A Ni interstitial (Niᵢ) in AlGaSb₂ [#115] (atomically ordered alloy, growth limit most favourable to defect formation, nickel chemical potential of -0.86 eV measured from the element) was studied in r2SCAN+rVV10 with HSE06 band edges (remark: a lower state may be missing; the defect may not keep this charge in a larger cell; not checked against measurements), where its E_form at the VBM (q = +3) equals 2.87 eV.

A substitutional Rh impurity at the In site (RhIn) in AlInP₂ [#115] (best-case growth conditions for incorporation, μ_Rh = -1.3 eV and μ_In = -0.3 eV with the elemental standard states as zero) was studied in r2SCAN with HSE06 band edges (remark: an unsure finite-size correction; not checked against measurements), where its E_form at the VBM (q = -3) equals 8.53 eV.